Q: What does rev-vdW-DF2 give for CH3O adsorbed on Ru(0001) precovered with 3.1 Me-amd per nm² (1.59 nm² cell, Me-amd: N,N'-dimethylacetamidinate)?
A: The Bader charge on the adsorbate (net) is -0.55 e, the adsorption-induced work function change is -0.04 eV and the upper end of the adsorbate's harmonic vibrational spectrum is 2879 cm^-1.